First-principles data

At the DFT (PBE) level, GaAlO3 (R3c) shows an electron band mass of 0.32 mₑ.
At the DFT (PBE) level, In$_{3}$YO$_{6}$ (R3) (at the lattice parameters of BiIn$_{3}$O$_{6}$) shows an electron band mass of 0.24 mₑ.
At the SCAN level, LuRbAsI (R3m) shows an electron band mass of 0.78 mₑ.
According to DFT (PBE), TiO$_{2}$ (Fm-3m) (at the lattice parameters of ZrO$_{2}$) has an electron band mass of 0.97 mₑ. In the lab, unstrained TiO2 (anatase, I41/amd) shows an electron mass of 1 m_e (smallest effective mass, slightly oxygen-deficient).
At the DFT (PBEsol) level, Ge3Si3N8 (P-6) (-1.5% biaxial strain in the (0001) plane) shows an electron band mass of 0.38 mₑ.
According to DFT (PBE), Ba2BiTaO6 (I4/m) (on the lattice of Sr2BiTaO6) has an electron band mass of 0.55 mₑ.
At the DFT-LDA level, TiHfO$_{4}$ (Pmn2$_{1}$) shows an electron band mass of 0.92 mₑ.
According to DFT (PBE), Zr$_{2}$SnPbO$_{6}$ (P4/mmm) (remark: doubtful) has an electron band mass of 0.27 mₑ.
At the DFT-LDA level, Cd$_{2}$Mg$_{3}$O$_{5}$ (Immm) (+1% isotropic strain within the (001) plane) shows an electron band mass of 0.24 mₑ.
At the DFT (PBEsol) level, ZnMgO$_{2}$ (R-3m) shows an electron band mass of 0.26 mₑ.
At the DFT-LDA level, HgPbSeTe (R3m) shows an electron band mass of 0.42 mₑ.
At the LAK level, AlSc$_{3}$N$_{4}$ (R-3m) shows an electron band mass of 0.34 mₑ.
According to DFT (PBEsol), Al$_{3}$Ga$_{2}$Y$_{3}$N$_{8}$ (Pm) has an electron band mass of 0.25 mₑ.
According to GLLB-SC, ZnHg$_{2}$Te$_{3}$ (C2) (+2% isotropic strain within the (001) plane) has an electron band mass of 0.31 mₑ.
According to DFT (PBE), YAl5N6 (P3m1) (+4.5% biaxial strain in the (11-20) plane) has an electron band mass of 0.31 mₑ.
At the MS2 level, ZrGeO$_{4}$ (Pmn2$_{1}$) shows an electron band mass of 0.38 mₑ.
At the DFT (PBEsol) level, Al$_{4}$GaInN$_{6}$ (Cm) (+1.6% isotropic strain within the (100) plane) shows an electron band mass of 0.24 mₑ.
At the WC level, Zn5S3SeTe (Imm2) shows an electron band mass of 0.13 mₑ.
At the MS2 level, a two-dimensional structure of MoSe$_{2}$ (biaxially strained in plane by +1.5%) shows an electron band mass of 0.47 mₑ.
According to DFT (PBEsol), LuGa2AlO6 (R3) (on the lattice of ScGa2AlO6) has an electron band mass of 0.34 mₑ.
At the PBE+D3(BJ) level, Se$_{3}$Cl$_{2}$ (P2$_{1}$/c) (remark: doubtful) shows an electron band mass of 0.95 mₑ.
According to DFT (PBE), a two-dimensional structure of SnO$_{2}$ has an electron band mass of 0.36 mₑ.
At the DFT (PBEsol) level, ScAgO$_{2}$ (P3m1) shows an electron band mass of 0.42 mₑ.
According to PBE+D3(BJ), SrSeS (Cc) has an electron band mass of 0.22 mₑ.